First-principles data

At the r²SCAN level, an ErSi contact on Ge (110) shows a specific interface energy γi of -0.535 J m⁻². At the r²SCAN level, an Y3Si5 contact on Ga2AsSb (001) shows a specific interface energy γi of 0.580 J m⁻². According to r²SCAN, a GdSi contact on CdS (0001) has a specific interface energy γi of -1.42 J m⁻². At the r²SCAN level, VSi2 on SiGe(001) shows a specific interface energy γi of 1.67 J m⁻². At the r²SCAN level, a Sb contact on AlAs (110) shows a specific interface energy γi of 0.657 J m⁻². At the r²SCAN level, a Ca contact on InGaAs2 (110) shows a specific interface energy γi of -3.30 J m⁻². At the r²SCAN level, a Cd contact on GaAs (110) shows a specific interface energy γi of 0.647 J m⁻². According to r²SCAN, ZrSi2 on InP(110) has a specific interface energy γi of 0.704 J m⁻². According to r²SCAN, YSi on InP(001) has a specific interface energy γi of -0.340 J m⁻². At the r²SCAN level, an Al contact on GaSb (110) shows a specific interface energy γi of 0.906 J m⁻². At the r²SCAN level, Hf on GaAs(110) shows a specific interface energy γi of -0.407 J m⁻². At the r²SCAN level, Ru on Ge(001) shows a specific interface energy γi of 1.02 J m⁻².